Calculated properties

Crystal, Case, Functional, Remark, Result
P at the Σ3 symmetric tilt boundary with (112) boundary plane and [1-10] tilt axis in fcc Ir, 0.72 nm² per solute atom, RPBE, the same calculation in r2SCAN missed its lab check, min E_seg vs. substitutional solute in bulk Ir (E_seg < 0: segregation favored) -1.26 eV
phosphorus at the coincidence-lattice interface of iridium (111) with the oxygen-terminated (0001) face of α-quartz SiO2, "one impurity atom per 0.83 nm², near-coincidence match of 13:4 surface cells, in-plane rotation 13.9°, misfit accommodated by straining SiO2 -0.4% and -0.4%", DFT-PBEsol, "not checked against measurements; an idealized interface, with no sites tried inside the SiO2; the partner has distorted", min E_seg vs. substitutional solute in bulk Ir (E_seg < 0: segregation favored) -3.46 eV
interfacial S in the Ir(111)/N-TiN(111) coincidence interface (N-terminated TiN), "solute at the most stable interstitial site, one per 1.02 nm², 16:13 coincidence cell, 13.9° rotation, TiN strained by 0.8% and 0.8%", DFT (r2SCAN), "not checked against measurements; an idealized interface, with no sites tried inside the TiN", segregation energy from substitutional solution in bulk iridium (negative when the solute is bound) -2.53 eV
"Cl at the Ir/β-Si3N4 coincidence phase boundary, (111) plane of Ir against (0001) plane of β-Si3N4", "on the most open Ir position, 1 solute per 1.60 nm², 25:3 surface-cell ratio, 30° in-plane rotation, Si3N4 under 3.2% and 3.2% strain", DFT (r2SCAN), "not checked against measurements; an idealized interface, with no sites tried inside the Si3N4; the solute relaxes over 1 Å off that site", segregation energy from substitutional solution in bulk iridium (negative when the solute is bound) -3.64 eV